{"compound": "α-cristobalite SiO2(101) terminated by 4.9 non-geminal single silanol groups per nm²", "system": "reaction O-H* + MnCp2 → O-Mn(C5H5)* + CpH (first ligand exchange), 1.63 nm² surface cell", "method": "r2SCAN+rVV10", "remark": "this method missed its lab check on barriers; a spin crossing wasn't calculated", "E_a from the adsorbed state [eV]": 0.65, "energy of the transition state above the separated reactants [eV]": -0.45, "reverse activation energy from the adsorbed products [eV]": 0.59, "overall kinetic barrier for reaction and desorption (largest cumulative climb between any state and a later one) [eV]": 0.74}